r²SCAN run on Mg2Ir5GaB2 (P4/mbm), neutral Ga vacancy, Ga-rich finished: defect formation energy = 3.07 eV
r2SCAN+rVV10 run on YbOCl (R-3m, No. 166), point defect V_Yb⁰, at the Yb-rich extreme finished: defect formation energy = 12.93 eV
r²SCAN run on B20 FeGe (P213), neutral Fe vacancy, Fe-rich finished: defect formation energy = 0.40 eV
r²SCAN run on Zr₄Zn₂N (Fd-3m, No. 227), point defect V_Zn⁰, at the Zn-rich extreme finished: defect formation energy = 1.51 eV
r²SCAN run on La4MgIr (F-43m), neutral Ir vacancy, Ir-rich finished: defect formation energy = 2.74 eV
r2SCAN+rVV10 run on ordered Mg₀.₅Zn₀.₅Se (I-42d, No. 122), point defect V_Se⁰, at the Se-rich extreme finished: defect formation energy = 4.16 eV
r²SCAN run on Zr₃Cu₄Si₄ (Immm, No. 71), point defect V_Cu⁰, at the Cu-rich extreme finished: defect formation energy = 0.82 eV
r2SCAN+rVV10 run on Ba3Sn2P4 (P21/c), neutral Ba vacancy, site 4e at 0.26 0.07 0.51, Ba-rich finished: defect formation energy = 4.93 eV
r²SCAN run on BaSrTi₂O₆ (P4/mmm, No. 123), point defect V_Ba⁰, at the Ba-rich extreme finished: defect formation energy = 9.31 eV
r²SCAN run on Cu2P7 (C2/m), neutral Cu vacancy, site 4i at 0.38 0 0.21, Cu-rich finished: defect formation energy = 1.14 eV
r²SCAN run on wolframite-type ScNbO₄ (P2/c, No. 13), point defect V_Nb⁰, at the Nb-rich extreme finished: defect formation energy = 15.09 eV
r²SCAN run on shandite-type Ni₃In₂Se₂, point defect V_In⁰, Wyckoff position 3a at (0, 0, 0), In-rich limit finished: defect formation energy = 1.20 eV
r2SCAN+rVV10 run on Zn4TeSe3 (R3m), neutral Zn vacancy, site 3a at 0 0 0, Zn-rich finished: defect formation energy = 1.73 eV
r²SCAN run on G-phase Zr₆Co₁₆Ge₇, point defect V_Zr⁰, at the Zr-rich extreme finished: defect formation energy = 4.40 eV
r²SCAN run on Sc2SiS (Cmcm), neutral S vacancy, S-rich finished: defect formation energy = 4.55 eV
r2SCAN+U run on Ca₂CrSbO₆ (P2₁/c, No. 14), point defect V_Sb⁰, at the Sb-rich extreme finished: defect formation energy = 7.82 eV
r²SCAN run on LaY₃O₆ (Ia-3, No. 206), point defect V_La⁰, at the La-rich extreme finished: defect formation energy = 13.72 eV
r²SCAN run on Ba₂Cr₃As₂O₂ (I4/mmm, No. 139), point defect V_Cr⁰, Wyckoff position 2a at (0, 0, 0), Cr-rich limit finished: defect formation energy = 1.74 eV
r2SCAN+rVV10 run on Pb₇SnTe₈ (Fm-3m, No. 225), point defect V_Te⁰, 24e site (0.25, 0, 0), under Te-rich conditions finished: defect formation energy = 2.34 eV
r²SCAN run on Co₂Al₅ (P6₃/mmc, No. 194), point defect V_Co⁰, 2c site (1/3, 2/3, 0.25), Co-rich conditions finished: defect formation energy = 1.23 eV
r2SCAN+U run on NiVF₆ (P-1, No. 2), point defect v_F⁰, 2i site at (0.48, 0.38, 0.25), F-rich conditions finished: defect formation energy = 3.97 eV
r²SCAN run on Aurivillius-phase SrBi2Ta2O9 (Cmc21), neutral Sr vacancy, Sr-rich finished: defect formation energy = 9.73 eV
r2SCAN+rVV10 run on ordered In₀.₁₂₅Ga₀.₈₇₅Sb (F-43m, No. 216), point defect V_In⁰, at the In-rich extreme finished: defect formation energy = 1.82 eV
r²SCAN run on fergusonite LuNbO₄ (C2/c, No. 15), point defect V_Lu⁰, at the Lu-rich extreme finished: defect formation energy = 14.92 eV
r²SCAN run on Ni₂Si (Pnma, No. 62), point defect V_Ni⁰, 4c position, (x, y, z) = (0.17, 0.25, 0.56), nickel-rich environment finished: defect formation energy = 1.17 eV
r²SCAN run on ordered Hf₀.₁₂₅Ti₀.₈₇₅N (Fm-3m, No. 225), point defect V_N⁰, 8c position, (x, y, z) = (0.25, 0.25, 0.25), nitrogen-rich environment finished: defect formation energy = 2.91 eV
r²SCAN run on CuAsSe (Pbcn, No. 60), point defect V_As⁰, 8d site (0.02, 0.35, 0.85), As-rich conditions (remark: ends as Cu on As's site beside a vacancy of Cu) finished: defect formation energy = 0.04 eV
r²SCAN run on EuMgH₄ (Cmc2₁, No. 36), point defect V_Mg⁰, at the Mg-rich extreme finished: defect formation energy = 1.49 eV
r²SCAN run on Sc2SeS2 (Immm), neutral Se vacancy, Se-rich finished: defect formation energy = 4.05 eV
r2SCAN+rVV10 run on ordered Hg₀.₁₂₅Cd₀.₈₇₅Te (F-43m, No. 216), point defect V_Hg⁰, at the Hg-rich extreme finished: defect formation energy = 1.91 eV
r2SCAN+rVV10 run on AgNbO(SeO3)2 (Cmcm), neutral O vacancy, site 8g at 0.15 0.04 0.25, O-rich finished: defect formation energy = 2.27 eV
r²SCAN run on trigonal V₆C₅, point defect v_V⁰, 6c position, (x, y, z) = (0.47, 0.22, 0.25), vanadium-rich environment finished: defect formation energy = 4.24 eV